Simulation summary

| Formula | Space group | Case | Functional | Remark | Result |
|---|---|---|---|---|---|
| amorphous indium-gallium oxide (1:1 In:Ga) | - | O atom (bonded to 3 In; 2.61 Å from the defect) at an O vacancy (charge +2; the missing O was bonded to 2 In and 1 Ga; nearest metals In at 2.3 Å, In at 2.4 Å, Ga at 3.3 Å, In at 3.4 Å and In at 3.6 Å) | LAK on r²SCAN geometries | such values missed their lab check; a learned potential made the glass | quadrupole coupling C_Q of ¹⁷O 4.50 MHz |
| C | Fd-3m | B on C's site next to S on C's site, charge 0, spin 1/2, about Cs symmetry, nucleus: C with 3 C at 1.50 to 1.55 Å and 1 S at 1.70 Å, 1.7 Å from the atom with the most spin, mean of 2 alike | r²SCAN on HSE06 geometries | in a test radical the isotropic part was over 25% off the all-electron value | isotropic ¹³C hyperfine coupling a 106 MHz; axial ¹³C hyperfine coupling b (A∥ = a + 2b) 9.33 MHz |
| clean Mo(110) | - | band of the antisymmetric Mo-C stretch of C bonded to three Mo and O (mixed with the skeletal bend at C bonded to three Mo and O; one mode per cell) at the reacting site after the step W(CO)6 → W(CO)5* + CO*, 1.1 nm² cell | PBEsol | not checked against measurements; the product may have lower forms | infrared intensity (per cell, field normal to the surface) 0.1 km/mol |
| P (phosphorus) | Cmce, #64 | black-phosphorus-type structure, axes a < c < b, in tension along [001], other stresses relaxed | r²SCAN+rVV10 | - | gap between the layers (at 0% tensile strain) 3.223 Å; gap between the layers (at 1% tensile strain) 3.233 Å; gap between the layers (at 2.5% tensile strain) 3.247 Å; gap between the layers (at 5% tensile strain) 3.271 Å; gap between the layers (at 7.5% tensile strain) 3.294 Å; gap between the layers (at 10% tensile strain) 3.314 Å |
| As on Si's site near the interface of SiO2 on Si0.75Ge0.25(001) strained to Si | - | 1.2 Å into the amorphous SiO2 from interface 1, at a site bonded to 4 O | HSE06 | one site in one model | net spin moment (charge state +1) 0.00 μB; length of the As atom's shortest bond, to O (charge state +1) 1.744 Å; intrinsic atomic orbital (IAO) charge of the As atom (charge state +1) 1.36 e |
| fluorine-terminated anatase TiO2(101) (5.2 terminal F/nm², 5.2 bridging F/nm²) | - | O atom (bonded to C, and to Ti of the surface) of intact adsorbed acetylacetone (enol), coverage 0.86 per nm² | PBEsol ΔSCF on r²SCAN+rVV10 geometries | its lab check passed, but had no case like this; a bond of the surface opens | core-level O 1s binding energy (from the vacuum level of the adsorbate-free surface, calibrated to one measured line) 538.51 eV; core-level O 1s binding-energy shift (relative to the substrate's own line) 1.25 eV |
| monoclinic gallium oxide | - | complex formed by Ga-site Li and Ga-site Fe, charge -1, spin 2, on the Ga site with 4 O at a mean 1.84 Å and the Ga site with 6 O at a mean 2.00 Å, about C1 symmetry, nucleus: O with 3 Ga at 1.88 to 2.09 Å and 1 Fe at 2.01 Å, 2.01 Å from the atom with the most spin | PBEsol on HSE06 geometries | - | isotropic ¹⁷O hyperfine coupling a -9.45 MHz; axial ¹⁷O hyperfine coupling b (A∥ = a + 2b) -2.15 MHz; quadrupole coupling eQVzz/h of ¹⁷O -2.11 MHz; net spin on the atom (in its Voronoi cell) 0.057 electrons |
| c-ZnS:Al (F-43m) with Al_Zn on 6.25% of Zn sites, 1.6×10²¹ cm⁻³ | - | periodic array of neutral dopants, at the undoped r2SCAN lattice, no spin-orbit coupling | r2SCAN | not checked against measurements | band velocity relative to the undoped band's (corrected for the array's band folding, at the Fermi surface) 0.98; spectral weight kept by the unfolded band (at the Fermi surface) 96 %; share of the band on Al (at the Fermi surface) 3.9 %; share of the band on the replaced atom before doping (at the Fermi surface) 2.9 % |